Computed values

scalar-relativistic PBE0 gives a single gas-phase pair of neutral Li and Mg atoms (lowest-energy state found, with respect to the isolated atoms) (remark: not checked against measurements) an E_int at R = 0.25 Å of 587.3 eV, an E_int at R = 0.3 Å of 413.0 eV, an E_int at R = 0.35 Å of 308.8 eV, an E_int at R = 0.4 Å of 238.7 eV, an E_int at R = 0.45 Å of 184.9 eV and an E_int at R = 0.5 Å of 142.8 eV.

PBEsol gives tetragonal (P42/nmc) HfO2 with Te on 3.12% of the cation sites (stress-free, one quasi-random Hf31TeO64 cell) (remark: the same calculation in r2SCAN+rVV10 missed its lab check; the tetragonal cell has distorted in this method) a ΔE relative to the polar Pca2_1 phase of 74.5 meV per formula unit.

HISS predicts that a •Si≡Si_3 centre near the interface of Si(001)/SiO2/HfO2 (0.4 Å into the Si from interface 1, the upper (001) face of Si against SiO2, total charge +1, reaction: Si-H + H on an anion → bare Si + H2) (remark: one path at one site in one model; the reactants have a lower arrangement; the same calculation in HSE06 missed its lab check) has a forward reaction barrier of 1.32 eV.

rev-vdW-DF2 predicts that the surface reaction CH3C(CH3)N_ads → CH3C(CH2)N_ads + H_ads on CoSi(100), Co/Si termination (remark: not checked against measurements) has an energy change of the surface reaction, each species adsorbed on its own of 0.58 eV.

RPBE//rev-vdW-DF2 predicts that atomic O adsorbed on Si-terminated CoSi2(111) precovered with 16.1 Si per nm² (surface cell area 1.12 nm²) (remark: the same calculation in rev-vdW-DF2 missed its lab check on clean surfaces) has a formation energy relative to H2O(g) and H2(g) of 0.15 eV and a ΔΔE_ads vs. clean surface (positive = weaker binding) of -0.04 eV.

transition-state theory on optB88-vdW//r²SCAN+rVV10 predicts that Mo(C6H6)2 adsorbed on a full inhibitor layer of acetic acid (bound by AcOH → C2H3O2* + ½ H2; 5.6 per nm²) on bare TiN(100) (1.78 nm² cell) (remark: not checked against measurements; a structure isn't fully relaxed; with estimated vibrations) has an Arrhenius parameter Ea of molecular desorption at 250 °C of 0.57 eV, a base-10 logarithm of the rate constant for desorption of the intact molecule in s⁻¹ at 150 °C of 9.6, a base-10 logarithm of the rate constant for desorption of the intact molecule in s⁻¹ at 250 °C of 10.9 and a base-10 logarithm of the rate constant for desorption of the intact molecule in s⁻¹ at 350 °C of 11.8.

rev-vdW-DF2//r²SCAN+rVV10 gives initially clean Ge(100)-p(2×2) with buckled dimers after adsorption of 3.1 HBr molecules per nm² (1.28 nm² surface cell) (remark: r2SCAN+rVV10 missed its lab check on level shifts) a ΔV_vac relative to the unmodified surface, referenced to the bulk-like potential in the slab interior of 0.79 eV.

r²SCAN+rVV10 predicts that an isolated slab with 6 metal-atom layers built from bulk P21/c Hf0.5Zr0.5O2 in the (010) orientation (Hf planes alternating with Zr planes, no capping or adsorbates) (remark: not checked against measurements) has an average bond length d_avg in cation layer 1 from the surface (mean of both sides of the slab) of 2.084 angstrom, an average bond length d_avg in cation layer 2 from the surface (mean of both sides of the slab) of 2.136 angstrom and an average bond length d_avg in cation layer 3 from the surface (mean of both sides of the slab) of 2.127 angstrom.

r²SCAN+rVV10 predicts that BF3 adsorbed on CH3-terminated Si(111), with one CH3 on each top Si atom (coverage 0.87 per nm², reacted: split into BCH3F2 (with CH3 from the surface, unbound) and F (on Si), 1 B-F bond opened) (remark: not checked against measurements; other products may be lower) has a reactive adsorption energy E_ads vs. gas-phase adsorbate (more negative = stronger binding) of -0.42 eV.

LAK on r²SCAN geometries gives an O atom (bonded to 3 In and 1 Zn; 3.40 Å from the defect) at an O vacancy holding one H (charge -1; as H on metal; the missing O was bonded to 2 In and 2 Zn; nearest metals Ga at 1.6 Å, In at 1.6 Å, Zn at 2.1 Å, Ga at 3.2 Å and Zn at 3.4 Å) in In-Ga-Zn oxide (amorphous, 3:1:1 metal atomic ratio) (remark: such values missed their lab check; a learned potential made the glass; it may ionize in a larger cell; metals trap two of the electrons, and in HSE06 such forms are almost never as stable as charge +1) a NQCC C_Q for ¹⁷O of -1.67 MHz.

scalar-relativistic PBE0 predicts that a single gas-phase pair of neutral Li and Y atoms (CM-frame energies, classical scattering off the repulsive wall of the lowest electronic state found) (remark: not checked against measurements) has a momentum-transport cross section for collisions at 100 eV of 2.09 Å², a momentum-transport cross section for collisions at 300 eV of 1.04 Å², a momentum-transport cross section for collisions at 1000 eV of 0.428 Å² and a momentum-transport cross section for collisions at 3000 eV of 0.156 Å².

r²SCAN + T-matrix and Boltzmann transport gives the Ca_In defect in indium phosphide (1E20 defects/cc, defect charge -1, free-carrier scattering off) (remark: this method missed its lab check on dopants that give free carriers) a LTC at 300 K with the defect modelled solely by its mass difference ΔM of 37.8 W/mK.

rev-vdW-DF2 gives cyclo[CH2CH2CHCHCH] on Ni-terminated δ-Ni2Si(100) (axes b < a < c) an adsorbate net charge from Bader charge analysis of -0.15 e, a work-function difference between the surface with and without the adsorbate, one adsorbate per 1.05 nm² of -0.68 eV and a highest adsorbate normal-mode frequency (harmonic approximation) of 3098 cm^-1.

r²SCAN predicts that an O atom (bonded to 1 In and 3 Zn; 2.66 Å from the defect) at an O vacancy holding two H (charge 0; as two H on metals; the missing O was bonded to 2 In and 1 Ga; nearest metals Ga at 1.8 Å, In at 2.3 Å, Zn at 2.8 Å, In at 2.9 Å and Zn at 3.5 Å) in a-InGaZnO4 (cooling rate 270 K/ps) (remark: not checked against measurements; a learned potential made the glass; includes a lasting rearrangement of the glass; with the core hole its sign may differ) has a ΔEB(O 1s, initial state) with respect to the pristine-film O average of -0.51 eV and an O 1s BE shift (initial state only, same atom, defective minus pristine) of -0.46 eV.

ωB97X-D3(BJ) predicts that gaseous TiMe⁻ (triplet, anion of: methyltitanium) has a Ti–C distance of 2.196 angstrom.

r²SCAN+rVV10 predicts that the band of the symmetric C-H stretch of CH3 bonded to C (2 modes per cell) at the reacting site after the step O-H* + Hf(MeCp)2Me(OMe) → O-Hf(MeCp)2(OMe)* + CH4 on surface-hydroxylated α-Al2O3(0001) with bridge-bonded OH at an areal density of 15.3 nm⁻² (cell area 1.4 nm²) (remark: such values missed their lab check in r2SCAN+rVV10; the product may have lower forms) has a lowest harmonic normal-mode frequency within the band of 2992 cm^-1 and a harmonic wavenumber of the highest mode in the band of 3005 cm^-1.